First-principles data

A Zn atom (bonded to 3 O; to 4 O without the defect; 2.23 Å from the defect) at an O vacancy (charge +2; the missing O was bonded to 1 Ga and 3 Zn; nearest metals Zn at 2.2 Å, Ga at 2.3 Å, Zn at 2.5 Å, Zn at 2.6 Å and Ga at 3.1 Å) in amorphous In-Ga-Zn oxide (In:Ga:Zn = 1:3:6) was studied in r²SCAN (remark: such values missed their lab check; a learned potential made the glass; includes a lasting rearrangement of the glass), where its nuclear quadrupole coupling constant C_Q of ⁶⁷Zn equals 48.7 MHz and its EFG tensor asymmetry equals 0.56.

Within r²SCAN+rVV10 on r²SCAN geometries, cleavage through a sheet of Ta on Ru sites in the (0001) plane of Ru (space group P63/mmc) (5.26 Ta per nm² or 1 per 3 primitive cells of the plane, neutral cell, cut between atomic planes 2.13 Å apart) (remark: not checked against measurements) is found to have a relaxed work of separation W_sep (both surfaces combined) of 6.27 J m-2.